crystal; space group; case; functional; remark; result
substrate-free 1L 2H-WSe2 with one C adatom; -; -; HSE06; "the same atoms are lower as another defect; not checked against measurements"; binding energy of the free neutral atom to the sheet (positive if bound) 1.52 eV
Ir; Fm-3m; vacancy-assisted Li migration, on Ir's site, paired with a vacancy of Ir; r2SCAN; not checked against measurements; "migration barrier (in all three dimensions) 2.40 eV; top of the highest hop in which the guest moves (above the lowest guest-vacancy pair) 0.72 eV; solute-vacancy binding energy (positive if they attract) -0.06 eV"
clean (10-10) surface of GaN following HF adsorption to a coverage of 1.0 molecules/nm²; -; 0.99 nm² cell; r²SCAN+rVV10; from a provisional projection; "mean F-Ga ICOHP (added F bonded to 1 Ga) -7.08 eV; mean F-Ga bond order ICOBI (added F bonded to 1 Ga) 0.66"
SiCl4 adsorption on the pristine WC(0001) slab with W termination; -; coverage 1.14 per nm², intact; r²SCAN+rVV10; at best metastable, as a reacted form is lower in r2SCAN+rVV10; "net Bader charge on the adsorbate -0.17 e; work function change on adsorption -1.05 eV"